Relaxed structures from a DFT study of AlI3 adsorbed on Al/Ni-terminated NiAl(110) precovered with 3.7 (Cp) per nm²

They can include metastable forms and reference structures, such as a clean host or a free molecule. Learned potentials proposed many of the starting structures, and made any amorphous part.

A slab (Al57C30H30I3Ni56), relaxed in rev-vdW-DF2 with the first 56 atoms held:
176
Lattice="14.112 0 0 -4.704 11.6418 0 0 0 25" pbc="T T F"
Ni 0 0 6
Ni 7.056 0 6
Al 4.704 0.832 6
Al 11.76 0.832 6
Ni 2.352 1.663 6
Ni 9.408 1.663 6
Al 0 2.495 6
Al 7.056 2.495 6
Ni 4.704 3.326 6
Ni 11.76 3.326 6
Al 2.352 4.158 6
Al 9.408 4.158 6
Ni 0 4.989 6
Ni 7.056 4.989 6
Al -2.352 5.821 6
Al 4.704 5.821 6
Ni 2.352 6.652 6
Ni 9.408 6.652 6
Al 0 7.484 6
Al 7.056 7.484 6
Ni -2.352 8.316 6
Ni 4.704 8.316 6
Al 2.352 9.147 6
Al 9.408 9.147 6
Ni 0 9.979 6
Ni 7.056 9.979 6
Al -2.352 10.81 6
Al 4.704 10.81 6
Ni 3.528 0 8.037
Ni 10.584 0 8.037
Al 1.176 0.832 8.037
Al 8.232 0.832 8.037
Ni 5.88 1.663 8.037
Ni 12.936 1.663 8.037
Al 3.528 2.495 8.037
Al 10.584 2.495 8.037
Ni 1.176 3.326 8.037
Ni 8.232 3.326 8.037
Al -1.176 4.158 8.037
Al 5.88 4.158 8.037
Ni 3.528 4.989 8.037
Ni 10.584 4.989 8.037
Al 1.176 5.821 8.037
Al 8.232 5.821 8.037
Ni -1.176 6.652 8.037
Ni 5.88 6.652 8.037
Al 3.528 7.484 8.037
Al 10.584 7.484 8.037
Ni 1.176 8.316 8.037
Ni 8.232 8.316 8.037
Al -1.176 9.147 8.037
Al 5.88 9.147 8.037
Ni -3.528 9.979 8.037
Ni 3.528 9.979 8.037
Al 1.176 10.81 8.037
Al 8.232 10.81 8.037
Ni 11.782 3.312 10.002
Al 9.44 4.155 10.008
Al -2.339 5.804 10.023
Al 4.739 5.806 10.045
Al 0.006 7.46 10.047
Ni -2.357 8.281 10.028
Al 9.431 9.143 10.004
Al -2.349 10.775 10.025
Al 4.755 10.81 10.041
Al 4.723 0.8 10.061
Al 11.758 0.816 10.051
Ni 9.425 1.647 10.107
Al 0.032 2.494 10.061
Al 7.063 2.46 10.066
Ni 4.717 3.295 10.131
Al 2.34 4.104 10.057
Ni 0.023 4.963 10.056
Ni 7.076 4.976 10.082
Ni 2.355 6.62 10.066
Ni 9.432 6.657 10.081
Al 7.073 7.465 10.053
Ni 4.729 8.301 10.13
Al 2.345 9.095 10.068
Ni 0.015 9.932 10.085
Ni 7.093 9.98 10.083
Ni 2.372 11.617 10.065
Ni 9.402 11.637 10.062
Ni 2.352 1.625 10.152
Ni 12.941 1.655 11.908
Ni 8.316 3.351 11.892
Ni 3.524 4.963 11.883
Ni 10.599 5.005 11.933
Ni -1.194 6.599 11.932
Ni 8.336 8.317 11.902
Ni -3.542 9.912 11.937
Ni 3.594 9.977 11.872
Ni -1.207 11.573 11.936
Ni 5.884 1.612 12.03
Ni 5.911 6.66 12.009
Ni 1.081 8.256 12.047
Ni 10.621 0.016 12.052
Ni 1.194 3.266 12.115
Al -1.188 4.147 12.121
Al 1.154 0.727 12.198
Al 8.255 0.81 12.21
Al 3.542 2.454 12.205
Al 10.634 2.555 12.166
Al 5.933 4.127 12.204
Al 1.188 5.779 12.168
Al 8.271 5.791 12.222
Al 3.525 7.455 12.174
Al -1.24 9.11 12.155
Al 5.985 9.146 12.198
Al 1.222 10.766 12.157
Al 8.279 10.772 12.255
Al 10.633 7.47 12.377
H 5.716 6.924 13.836
H 10.357 0.178 13.896
H 5.723 1.775 13.86
H 0.82 8.371 13.927
C 6.445 0.926 14.005
C 6.306 5.984 13.985
C 1.654 7.631 14.034
C 6.398 10.991 14.037
H 3.261 9.129 14.207
C 1.945 3.023 14.312
C 3.007 8.074 14.319
C 0.861 2.1 14.386
H 8.264 2.181 14.426
H 4.59 4.641 14.409
C 5.674 4.758 14.427
C 7.793 1.197 14.481
C 3.166 2.274 14.521
H -0.184 2.386 14.49
H 1.861 4.091 14.466
C 5.996 9.697 14.547
H 12.853 0.608 14.582
C 1.408 0.796 14.604
H 10.166 5.825 14.566
C 7.613 6.008 14.575
H 8.242 6.894 14.597
H 4.97 9.35 14.555
H 0.35 10.883 14.591
C 1.344 11.325 14.626
C 7.689 11.267 14.611
C 2.805 0.92 14.712
H -1.275 5.717 14.737
H 4.113 2.709 14.831
C 1.481 6.403 14.75
C 10.841 6.633 14.839
H -3.856 11.526 14.791
H 0.552 5.851 14.857
H 3.482 0.109 14.956
H 9.529 8.417 14.963
C 10.511 7.966 15.074
C 3.577 7.164 15.246
C 6.577 4.109 15.31
C -1.907 6.417 15.299
C 8.14 0.184 15.404
C 7.754 4.859 15.386
C 6.996 9.254 15.443
C 2.653 6.142 15.485
C 8.017 10.213 15.487
C 2.378 10.911 15.489
C -2.449 8.637 15.6
H 4.557 7.248 15.711
C -1.42 7.725 15.715
I 11.179 2.943 15.771
H 6.385 3.186 15.855
H -2.419 9.68 15.915
H 9.063 0.149 15.981
H 8.623 4.61 15.991
H 6.963 8.339 16.032
H -0.423 7.92 16.109
H 2.343 10.038 16.138
H 8.896 10.173 16.129
H 2.794 5.305 16.167
Al 11.934 5.18 16.946
I 0.069 4.673 18.008
I 10.159 6.046 18.514

A slab (Al57C30H30I3Ni56), relaxed in rev-vdW-DF2 with the first 56 atoms held:
176
Lattice="14.112 0 0 -4.704 11.6418 0 0 0 25" pbc="T T F"
Ni 0 0 6
Ni 7.056 0 6
Al 4.704 0.832 6
Al 11.76 0.832 6
Ni 2.352 1.663 6
Ni 9.408 1.663 6
Al 0 2.495 6
Al 7.056 2.495 6
Ni 4.704 3.326 6
Ni 11.76 3.326 6
Al 2.352 4.158 6
Al 9.408 4.158 6
Ni 0 4.989 6
Ni 7.056 4.989 6
Al -2.352 5.821 6
Al 4.704 5.821 6
Ni 2.352 6.652 6
Ni 9.408 6.652 6
Al 0 7.484 6
Al 7.056 7.484 6
Ni -2.352 8.316 6
Ni 4.704 8.316 6
Al 2.352 9.147 6
Al 9.408 9.147 6
Ni 0 9.979 6
Ni 7.056 9.979 6
Al -2.352 10.81 6
Al 4.704 10.81 6
Ni 3.528 0 8.037
Ni 10.584 0 8.037
Al 1.176 0.832 8.037
Al 8.232 0.832 8.037
Ni 5.88 1.663 8.037
Ni 12.936 1.663 8.037
Al 3.528 2.495 8.037
Al 10.584 2.495 8.037
Ni 1.176 3.326 8.037
Ni 8.232 3.326 8.037
Al -1.176 4.158 8.037
Al 5.88 4.158 8.037
Ni 3.528 4.989 8.037
Ni 10.584 4.989 8.037
Al 1.176 5.821 8.037
Al 8.232 5.821 8.037
Ni -1.176 6.652 8.037
Ni 5.88 6.652 8.037
Al 3.528 7.484 8.037
Al 10.584 7.484 8.037
Ni 1.176 8.316 8.037
Ni 8.232 8.316 8.037
Al -1.176 9.147 8.037
Al 5.88 9.147 8.037
Ni -3.528 9.979 8.037
Ni 3.528 9.979 8.037
Al 1.176 10.81 8.037
Al 8.232 10.81 8.037
Ni 11.781 3.308 10.003
Al 9.44 4.152 10.009
Al -2.339 5.801 10.022
Al 4.74 5.803 10.046
Al 0.006 7.457 10.045
Ni -2.357 8.279 10.027
Al 9.431 9.141 10.005
Al -2.349 10.772 10.023
Al 4.757 10.809 10.043
Al 4.723 0.798 10.06
Al 11.758 0.814 10.053
Ni 2.351 1.622 10.146
Ni 9.427 1.645 10.107
Al 0.031 2.49 10.06
Al 7.062 2.457 10.069
Ni 4.717 3.291 10.132
Al 2.341 4.102 10.055
Ni 0.025 4.96 10.059
Ni 7.077 4.972 10.082
Ni 2.356 6.617 10.067
Ni 9.433 6.653 10.08
Al 7.074 7.462 10.053
Ni 4.731 8.299 10.13
Al 2.346 9.094 10.067
Ni 0.015 9.931 10.086
Ni 7.093 9.977 10.086
Ni 2.373 11.616 10.066
Ni 9.402 11.634 10.063
Ni 12.942 1.649 11.911
Ni 8.317 3.345 11.893
Ni 3.525 4.957 11.882
Ni 10.601 5.002 11.934
Ni -1.193 6.595 11.928
Ni 8.336 8.31 11.902
Ni -3.54 9.909 11.938
Ni 3.593 9.974 11.87
Ni -1.21 11.568 11.932
Ni 5.877 1.606 12.034
Ni 5.914 6.655 12.008
Ni 1.083 8.253 12.042
Ni 10.625 0.012 12.056
Ni 1.197 3.263 12.11
Al -1.188 4.144 12.117
Al 1.155 0.721 12.197
Al 8.255 0.807 12.212
Al 3.535 2.446 12.207
Al 10.634 2.55 12.175
Al 5.933 4.119 12.203
Al 1.192 5.777 12.171
Al 8.271 5.785 12.22
Al 3.528 7.452 12.171
Al -1.24 9.105 12.154
Al 5.983 9.14 12.201
Al 1.221 10.762 12.16
Al 8.28 10.763 12.258
Al 10.634 7.465 12.377
H 5.728 6.922 13.834
H 10.373 0.168 13.903
H 5.695 1.755 13.869
H 0.807 8.355 13.926
C 6.42 0.907 14.006
C 6.31 5.976 13.982
C 1.637 7.611 14.027
C 6.399 10.968 14.04
H 3.251 9.096 14.222
C 1.853 2.995 14.291
C 2.991 8.043 14.322
C 0.818 2.017 14.385
H 8.24 2.158 14.437
H 4.581 4.65 14.391
C 5.665 4.754 14.415
C 7.768 1.174 14.485
H -0.24 2.26 14.464
C 3.108 2.312 14.534
H 1.709 4.056 14.453
H 4.94 9.352 14.544
C 5.974 9.676 14.536
H 12.875 0.545 14.606
C 1.425 0.751 14.641
H 10.156 5.771 14.561
C 7.612 5.987 14.581
H 8.25 6.866 14.608
H 0.326 10.859 14.577
C 7.693 11.214 14.62
C 1.32 11.3 14.616
C 1.457 6.37 14.719
C 2.814 0.95 14.761
H 4.031 2.801 14.838
H -1.294 5.637 14.751
H 0.521 5.831 14.822
C 10.834 6.574 14.845
H -3.795 11.454 14.824
H 3.531 0.184 15.033
H 9.54 8.372 14.954
C 10.517 7.911 15.069
C 3.554 7.115 15.236
C 6.557 4.094 15.301
C -1.919 6.346 15.31
C 8.115 0.155 15.401
C 7.74 4.834 15.387
C 6.963 9.208 15.433
C 2.627 6.091 15.453
C 7.999 10.147 15.488
C 2.353 10.882 15.479
C -2.438 8.572 15.601
H 4.534 7.187 15.704
C -1.42 7.65 15.725
I 11.146 2.881 15.769
H 6.354 3.17 15.842
H -2.398 9.616 15.912
H 9.037 0.116 15.978
H 8.603 4.576 15.997
H 6.91 8.289 16.015
H 2.761 5.242 16.121
H -0.425 7.837 16.125
H 2.317 10.005 16.124
H 8.875 10.087 16.133
Al 11.918 5.107 16.953
I 0.062 4.586 17.991
I 10.155 5.975 18.531

A slab (Al57C30H30I3Ni56), relaxed in rev-vdW-DF2 with the first 56 atoms held:
176
Lattice="14.112 0 0 -4.704 11.6418 0 0 0 25" pbc="T T F"
Ni 0 0 6
Ni 7.056 0 6
Al 4.704 0.832 6
Al 11.76 0.832 6
Ni 2.352 1.663 6
Ni 9.408 1.663 6
Al 0 2.495 6
Al 7.056 2.495 6
Ni 4.704 3.326 6
Ni 11.76 3.326 6
Al 2.352 4.158 6
Al 9.408 4.158 6
Ni 0 4.989 6
Ni 7.056 4.989 6
Al -2.352 5.821 6
Al 4.704 5.821 6
Ni 2.352 6.652 6
Ni 9.408 6.652 6
Al 0 7.484 6
Al 7.056 7.484 6
Ni -2.352 8.316 6
Ni 4.704 8.316 6
Al 2.352 9.147 6
Al 9.408 9.147 6
Ni 0 9.979 6
Ni 7.056 9.979 6
Al -2.352 10.81 6
Al 4.704 10.81 6
Ni 3.528 0 8.037
Ni 10.584 0 8.037
Al 1.176 0.832 8.037
Al 8.232 0.832 8.037
Ni 5.88 1.663 8.037
Ni 12.936 1.663 8.037
Al 3.528 2.495 8.037
Al 10.584 2.495 8.037
Ni 1.176 3.326 8.037
Ni 8.232 3.326 8.037
Al -1.176 4.158 8.037
Al 5.88 4.158 8.037
Ni 3.528 4.989 8.037
Ni 10.584 4.989 8.037
Al 1.176 5.821 8.037
Al 8.232 5.821 8.037
Ni -1.176 6.652 8.037
Ni 5.88 6.652 8.037
Al 3.528 7.484 8.037
Al 10.584 7.484 8.037
Ni 1.176 8.316 8.037
Ni 8.232 8.316 8.037
Al -1.176 9.147 8.037
Al 5.88 9.147 8.037
Ni -3.528 9.979 8.037
Ni 3.528 9.979 8.037
Al 1.176 10.81 8.037
Al 8.232 10.81 8.037
Ni 2.36 1.638 9.989
Al 0.021 2.478 10.014
Ni 11.803 3.316 10.028
Al 2.36 4.124 10.017
Al 9.435 4.133 10.002
Al -2.342 5.8 10.021
Al 7.048 7.455 10.05
Al 4.743 10.791 10.046
Al 4.73 0.82 10.053
Al 11.771 0.809 10.063
Ni 9.411 1.613 10.088
Al 7.059 2.454 10.057
Ni 4.735 3.304 10.093
Ni 0.015 4.978 10.059
Ni 7.086 4.972 10.091
Al 4.738 5.806 10.066
Ni 2.36 6.616 10.1
Ni 9.397 6.643 10.065
Al 0.022 7.464 10.057
Ni -2.329 8.299 10.14
Ni 4.717 8.297 10.124
Al 2.341 9.093 10.056
Al 9.453 9.145 10.053
Ni 0.018 9.957 10.105
Ni 7.088 9.969 10.083
Al -2.353 10.783 10.056
Ni 2.348 11.603 10.076
Ni 9.421 11.604 10.078
Ni 13.001 1.686 11.917
Ni 1.169 3.302 11.932
Ni 8.3 3.308 11.886
Ni 3.518 4.921 11.904
Ni 10.613 4.94 11.916
Ni -1.188 6.595 11.932
Ni 8.257 8.299 11.889
Ni 3.537 9.951 11.884
Ni -1.168 11.63 11.913
Ni 10.584 0.013 12.04
Ni 5.873 1.663 12.044
Ni 1.152 8.227 12.047
Al 1.213 0.847 12.121
Al 3.479 2.462 12.133
Al 10.621 2.51 12.108
Ni 5.921 6.634 12.05
Ni -3.474 9.949 12.09
Al 8.217 0.787 12.196
Al 5.92 4.14 12.193
Al 1.209 5.732 12.25
Al 8.294 5.746 12.236
Al 3.551 7.435 12.21
Al 10.59 7.389 12.154
Al -1.151 9.136 12.207
Al 5.939 9.145 12.202
Al 1.197 10.77 12.23
Al 8.265 10.813 12.217
Al -1.159 4.128 12.269
H 10.301 0.187 13.894
H 5.849 2.014 13.9
H 5.79 6.856 13.929
C 6.41 1.055 14.031
H 0.729 8.244 14.019
C 6.326 10.983 14.006
C 6.412 5.939 14.062
C 1.531 7.489 14.102
C 10.266 8.522 14.274
H 9.187 8.647 14.292
C -2.923 9.623 14.257
C 2.882 7.871 14.449
H 3.177 8.918 14.447
H 12.798 0.59 14.499
C 7.767 1.024 14.535
H 8.443 1.881 14.525
C 5.872 4.689 14.54
C 7.775 6.001 14.526
H 4.889 9.354 14.55
C 5.914 9.709 14.55
H -3.188 10.657 14.472
C 7.645 11.24 14.536
H 4.806 4.458 14.551
C 1.338 6.16 14.625
H 8.351 6.922 14.56
C 10.99 7.329 14.564
C -1.623 9.069 14.568
H -0.047 11.455 14.577
C 1.039 11.538 14.569
H 1.83 2.977 14.672
H 0.394 5.617 14.697
H 10.575 6.336 14.72
C -1.769 7.681 14.763
H -0.766 9.657 14.888
H -0.991 6.995 15.083
I 12.356 3.62 15.238
C 3.445 6.825 15.218
C 6.874 4.058 15.319
C 8.031 4.842 15.297
C 2.518 5.78 15.299
H 0.398 0.789 15.353
C 2.073 2.25 15.446
C 6.923 9.263 15.432
C 7.963 10.2 15.438
C 1.948 10.867 15.418
C 3.176 11.545 15.393
H 4.428 6.834 15.685
H 8.971 4.604 15.795
H 2.651 4.844 15.838
H 6.758 3.121 15.859
C 1.119 1.292 16.009
H 4.148 2.748 16.01
H 6.881 8.358 16.038
H 1.723 9.986 16.019
H 4.063 11.281 15.967
C 3.266 2.118 16.127
H 8.854 10.154 16.062
C 1.875 0.525 17.005
C 3.143 1.056 17.085
Al -0.167 2.421 17.13
H -3.234 11.355 17.607
H 3.92 0.751 17.786
I 12.227 0.993 18.34
I 0.828 4.27 18.516

A slab (Al57C30H30I3Ni56), relaxed in rev-vdW-DF2 with the first 56 atoms held:
176
Lattice="14.112 0 0 -4.704 11.6418 0 0 0 25" pbc="T T F"
Ni 0 0 6
Ni 7.056 0 6
Al 4.704 0.832 6
Al 11.76 0.832 6
Ni 2.352 1.663 6
Ni 9.408 1.663 6
Al 0 2.495 6
Al 7.056 2.495 6
Ni 4.704 3.326 6
Ni 11.76 3.326 6
Al 2.352 4.158 6
Al 9.408 4.158 6
Ni 0 4.989 6
Ni 7.056 4.989 6
Al -2.352 5.821 6
Al 4.704 5.821 6
Ni 2.352 6.652 6
Ni 9.408 6.652 6
Al 0 7.484 6
Al 7.056 7.484 6
Ni -2.352 8.316 6
Ni 4.704 8.316 6
Al 2.352 9.147 6
Al 9.408 9.147 6
Ni 0 9.979 6
Ni 7.056 9.979 6
Al -2.352 10.81 6
Al 4.704 10.81 6
Ni 3.528 0 8.037
Ni 10.584 0 8.037
Al 1.176 0.832 8.037
Al 8.232 0.832 8.037
Ni 5.88 1.663 8.037
Ni 12.936 1.663 8.037
Al 3.528 2.495 8.037
Al 10.584 2.495 8.037
Ni 1.176 3.326 8.037
Ni 8.232 3.326 8.037
Al -1.176 4.158 8.037
Al 5.88 4.158 8.037
Ni 3.528 4.989 8.037
Ni 10.584 4.989 8.037
Al 1.176 5.821 8.037
Al 8.232 5.821 8.037
Ni -1.176 6.652 8.037
Ni 5.88 6.652 8.037
Al 3.528 7.484 8.037
Al 10.584 7.484 8.037
Ni 1.176 8.316 8.037
Ni 8.232 8.316 8.037
Al -1.176 9.147 8.037
Al 5.88 9.147 8.037
Ni -3.528 9.979 8.037
Ni 3.528 9.979 8.037
Al 1.176 10.81 8.037
Al 8.232 10.81 8.037
Ni 0.002 0.002 10.044
Al 0.016 2.48 10.042
Ni 11.778 3.305 9.994
Al 9.441 4.142 10.006
Al -2.337 5.795 10.025
Al 4.759 5.808 10.045
Al 0.018 7.451 10.048
Al 9.433 9.149 10.016
Al -2.35 10.775 10.009
Al 4.75 10.798 10.045
Al 4.734 0.801 10.057
Al 11.757 0.806 10.057
Ni 2.352 1.624 10.085
Ni 9.428 1.63 10.083
Al 7.066 2.454 10.056
Ni 4.725 3.288 10.134
Al 2.347 4.093 10.071
Ni 0.022 4.951 10.091
Ni 7.094 4.967 10.099
Ni 2.37 6.608 10.072
Ni 9.427 6.651 10.084
Al 7.069 7.457 10.061
Ni -2.351 8.281 10.054
Ni 4.734 8.297 10.125
Al 2.347 9.081 10.07
Ni 0.022 9.94 10.091
Ni 7.08 9.972 10.078
Ni 2.365 11.597 10.067
Ni 12.954 1.638 11.916
Ni 8.322 3.303 11.89
Ni 3.588 4.956 11.873
Ni 10.599 4.974 11.925
Ni -1.176 6.593 11.933
Ni 8.312 8.332 11.9
Ni -3.506 9.945 11.946
Ni 3.578 9.944 11.877
Ni -1.204 11.564 11.89
Ni 5.902 1.621 12.026
Ni 5.942 6.625 12.046
Al 10.632 2.516 12.142
Ni 1.09 3.231 12.06
Ni 1.119 8.208 12.052
Al -1.197 9.114 12.148
Ni 5.912 11.62 12.062
Al 1.209 0.753 12.248
Al 8.238 0.776 12.167
Al 3.532 2.423 12.202
Al -1.232 4.127 12.165
Al 5.958 4.116 12.21
Al 1.237 5.739 12.181
Al 8.303 5.771 12.226
Al 3.562 7.433 12.204
Al 5.978 9.132 12.232
Al 1.207 10.733 12.205
Al 8.301 10.799 12.221
Al 10.631 7.459 12.268
H 5.799 1.851 13.845
H 10.087 0.104 14.014
C 6.386 0.9 13.98
H 0.776 3.321 13.988
H 5.845 6.846 13.955
C 1.638 7.434 14.036
H 0.797 8.166 13.952
C 1.569 2.544 14.087
C 6.47 5.932 14.077
C 6.212 11.025 14.13
H 3.262 3.937 14.257
H 3.218 8.95 14.35
C 2.95 2.9 14.356
C 2.968 7.891 14.403
H 8.371 1.795 14.537
C 5.933 4.67 14.52
C 7.836 5.97 14.52
H -0.041 11.191 14.454
C 1.038 11.349 14.496
H 12.548 0.808 14.616
C 7.714 0.923 14.552
H 4.869 4.481 14.605
H 10.527 6.002 14.612
H 8.426 6.878 14.558
H 9.335 8.456 14.61
H 5.007 9.193 14.62
C 5.984 9.665 14.58
H 0.571 5.544 14.724
C 1.48 6.143 14.66
H -0.936 6.506 14.734
C 11.01 6.975 14.693
C 10.393 8.232 14.696
C 7.48 11.425 14.666
C 1.322 1.326 14.801
H 0.355 0.843 14.906
C -2.736 9.223 15.002
C -1.724 7.164 15.104
H -2.934 10.287 15.063
C -1.526 8.593 15.227
C 3.47 1.953 15.275
C 6.943 4.009 15.267
C 8.102 4.785 15.251
C 3.526 6.944 15.296
C 2.626 5.884 15.438
C 7.079 9.296 15.393
C 7.989 10.367 15.441
C 1.932 10.731 15.401
C 3.128 11.461 15.426
C 2.485 0.995 15.528
H -0.596 9.066 15.539
H 4.463 1.969 15.72
H 9.046 4.537 15.736
H 6.825 3.061 15.785
H 4.482 7.035 15.811
H 7.187 8.352 15.926
H 1.717 9.848 16.003
H 8.917 10.378 16.011
H 3.997 11.234 16.042
H 2.747 5.029 16.101
H 2.592 0.156 16.214
I 12.414 3.793 16.212
Al -1.79 6.277 17.017
I 10.172 6.841 18.227
I 0.294 6.979 18.27

A slab (Al57C30H30I3Ni56), relaxed in rev-vdW-DF2 with the first 56 atoms held:
176
Lattice="14.112 0 0 -4.704 11.6418 0 0 0 25" pbc="T T F"
Ni 0 0 6
Ni 7.056 0 6
Al 4.704 0.832 6
Al 11.76 0.832 6
Ni 2.352 1.663 6
Ni 9.408 1.663 6
Al 0 2.495 6
Al 7.056 2.495 6
Ni 4.704 3.326 6
Ni 11.76 3.326 6
Al 2.352 4.158 6
Al 9.408 4.158 6
Ni 0 4.989 6
Ni 7.056 4.989 6
Al -2.352 5.821 6
Al 4.704 5.821 6
Ni 2.352 6.652 6
Ni 9.408 6.652 6
Al 0 7.484 6
Al 7.056 7.484 6
Ni -2.352 8.316 6
Ni 4.704 8.316 6
Al 2.352 9.147 6
Al 9.408 9.147 6
Ni 0 9.979 6
Ni 7.056 9.979 6
Al -2.352 10.81 6
Al 4.704 10.81 6
Ni 3.528 0 8.037
Ni 10.584 0 8.037
Al 1.176 0.832 8.037
Al 8.232 0.832 8.037
Ni 5.88 1.663 8.037
Ni 12.936 1.663 8.037
Al 3.528 2.495 8.037
Al 10.584 2.495 8.037
Ni 1.176 3.326 8.037
Ni 8.232 3.326 8.037
Al -1.176 4.158 8.037
Al 5.88 4.158 8.037
Ni 3.528 4.989 8.037
Ni 10.584 4.989 8.037
Al 1.176 5.821 8.037
Al 8.232 5.821 8.037
Ni -1.176 6.652 8.037
Ni 5.88 6.652 8.037
Al 3.528 7.484 8.037
Al 10.584 7.484 8.037
Ni 1.176 8.316 8.037
Ni 8.232 8.316 8.037
Al -1.176 9.147 8.037
Al 5.88 9.147 8.037
Ni -3.528 9.979 8.037
Ni 3.528 9.979 8.037
Al 1.176 10.81 8.037
Al 8.232 10.81 8.037
Ni 0 0.004 10.046
Al 0.015 2.482 10.041
Ni 11.778 3.308 9.993
Al 9.44 4.145 10.006
Al -2.339 5.798 10.024
Al 4.756 5.811 10.044
Al 0.016 7.454 10.048
Al 9.432 9.152 10.016
Al -2.352 10.778 10.011
Al 4.749 10.799 10.045
Al 4.732 0.804 10.057
Al 11.757 0.809 10.056
Ni 2.351 1.627 10.085
Ni 9.427 1.632 10.085
Al 7.065 2.457 10.055
Ni 4.723 3.291 10.134
Al 2.345 4.096 10.072
Ni 0.021 4.954 10.091
Ni 7.093 4.971 10.098
Ni 2.367 6.611 10.073
Ni 9.425 6.655 10.085
Al 7.068 7.46 10.063
Ni -2.354 8.284 10.053
Ni 4.731 8.298 10.125
Al 2.345 9.084 10.069
Ni 0.02 9.943 10.091
Ni 7.08 9.975 10.077
Ni 2.364 11.6 10.066
Ni 12.952 1.643 11.916
Ni 8.32 3.31 11.889
Ni 3.586 4.962 11.873
Ni 10.597 4.98 11.925
Ni -1.182 6.599 11.933
Ni 8.312 8.338 11.9
Ni 3.575 9.947 11.876
Ni -3.512 9.95 11.949
Ni -1.206 11.571 11.891
Ni 5.901 1.628 12.025
Ni 5.934 6.627 12.047
Al 10.632 2.523 12.141
Ni 1.087 3.235 12.059
Ni 1.113 8.216 12.051
Al -1.202 9.122 12.145
Ni 5.91 11.63 12.058
Al 1.205 0.758 12.247
Al 8.237 0.78 12.168
Al 3.532 2.428 12.2
Al -1.235 4.133 12.168
Al 5.958 4.122 12.207
Al 1.232 5.745 12.183
Al 8.301 5.778 12.227
Al 3.555 7.439 12.203
Al 5.976 9.134 12.23
Al 1.205 10.74 12.204
Al 8.294 10.804 12.228
Al 10.629 7.465 12.272
H 5.812 1.864 13.841
H 10.12 0.118 13.974
C 6.399 0.913 13.977
H 0.773 3.333 13.998
H 5.819 6.84 13.955
C 1.62 7.446 14.032
H 0.786 8.185 13.951
C 1.572 2.564 14.095
C 6.457 5.936 14.077
C 6.233 11.022 14.11
H 3.259 3.969 14.237
C 2.954 2.931 14.344
C 2.952 7.889 14.406
H 3.209 8.947 14.357
C 7.73 0.938 14.542
H 8.385 1.812 14.525
C 5.943 4.668 14.531
C 7.827 5.997 14.51
H 8.398 6.917 14.542
H -0.024 11.204 14.461
C 1.055 11.363 14.499
H 12.577 0.785 14.629
H 4.884 4.458 14.62
H 10.519 6.047 14.611
C 1.45 6.152 14.65
H 9.303 8.486 14.624
H 4.982 9.219 14.588
C 5.969 9.672 14.571
H 0.534 5.563 14.712
H -0.944 6.582 14.722
C 10.993 7.023 14.691
C 10.364 8.273 14.714
C 7.491 11.408 14.679
C 1.343 1.347 14.815
H 0.382 0.855 14.933
C -2.777 9.271 15.028
C -1.74 7.222 15.104
H -2.988 10.331 15.102
C 8.115 4.819 15.245
C -1.559 8.652 15.243
C 3.494 1.989 15.257
C 6.968 4.026 15.272
C 3.5 6.934 15.296
C 2.591 5.882 15.432
C 7.031 9.297 15.423
C 1.953 10.748 15.402
C 3.149 11.478 15.419
C 2.518 1.025 15.525
C 7.955 10.355 15.489
H -0.632 9.134 15.554
H 4.492 2.013 15.688
H 9.066 4.586 15.725
H 6.869 3.078 15.796
H 4.455 7.017 15.815
H 7.109 8.358 15.971
H 1.741 9.867 16.007
H 4.021 11.254 16.032
H 2.702 5.024 16.092
H 8.862 10.36 16.091
H 2.643 0.186 16.208
I 12.418 3.836 16.178
Al -1.794 6.314 17.006
I 10.171 6.85 18.232
I 0.292 7.012 18.261
